DFT results

transition-state theory on optB88-vdW//r²SCAN+rVV10 gives (cyclopentadienyl)tris(dimethylamido)hafnium adsorbed on a full inhibitor layer of HCOOH (bound by HCOOH → CHO2* + ½ H2; 7.6 per nm²) on bare Ru(0001) (1.57 nm² cell) (remark: not checked against measurements; with estimated vibrations) an Arrhenius activation energy of molecular desorption at 250 °C of 1.11 eV, a log10 of the rate coefficient for molecular desorption in s⁻¹ at 150 °C of 5.9, a log10 of the rate coefficient for molecular desorption in s⁻¹ at 250 °C of 8.4 and a log10 of the rate coefficient for molecular desorption in s⁻¹ at 350 °C of 10.1. transition-state theory on HSE06-D3(BJ)//r²SCAN+rVV10 gives W(CO)6 adsorbed on a full inhibitor layer of (dimethylamino)trimethylsilane (bound by SiMe3(NMe2) + H* → SiC3H9* + C2H7N; 2.8 per nm²), less one molecule per cell, on a-SiO2 with an OH site density of 4.1 sites/nm² (cell footprint 1.45 nm²) (remark: not checked against measurements; one patch of a glass that a learned potential made; the slab has a lower form; with estimated vibrations) an Arrhenius activation energy of molecular desorption at 250 °C of 0.60 eV, a log10 of the rate coefficient for molecular desorption in s⁻¹ at 150 °C of 9.4, a log10 of the rate coefficient for molecular desorption in s⁻¹ at 250 °C of 10.8 and a log10 of the rate coefficient for molecular desorption in s⁻¹ at 350 °C of 11.7. transition-state theory on HSE06-D3(BJ)//r²SCAN+rVV10 predicts that bis(cyclopentadienyl)dihydridomolybdenum adsorbed on a full inhibitor layer of acetylacetone (enol) (bound by Hacac + NH2* → C5H7O2* + NH3; 3.4 per nm²) on amorphous Si3N4 film surface with NH2 and NH site densities of 4.3 and 4.3 nm⁻², respectively (cell footprint 1.16 nm²) (remark: not checked against measurements; one patch of a glass that a learned potential made; the slab has a lower form; with estimated vibrations) has an Arrhenius activation energy of molecular desorption at 250 °C of 0.58 eV, a log10 of the rate coefficient for molecular desorption in s⁻¹ at 150 °C of 10.1, a log10 of the rate coefficient for molecular desorption in s⁻¹ at 250 °C of 11.4 and a log10 of the rate coefficient for molecular desorption in s⁻¹ at 350 °C of 12.3. transition-state theory on optB88-vdW//r²SCAN+rVV10 gives MoO2Cl2 adsorbed on a full inhibitor layer of tris(dimethylamino)(methyl)silane (bound by SiMe(NMe2)3 + H* → SiC5H15N2* + C2H7N; 1.8 per nm²), less one molecule per cell, on a-Al2O3 with an OH site density of 7.2 sites/nm² (cell footprint 1.11 nm²) (remark: not checked against measurements; one patch of a glass that a learned potential made; the slab has a lower form; with estimated vibrations) an Arrhenius activation energy of molecular desorption at 400 °C of 1.44 eV, a log10 of the rate coefficient for molecular desorption in s⁻¹ at 250 °C of 3.9, a log10 of the rate coefficient for molecular desorption in s⁻¹ at 400 °C of 7.1 and a log10 of the rate coefficient for molecular desorption in s⁻¹ at 550 °C of 9.0.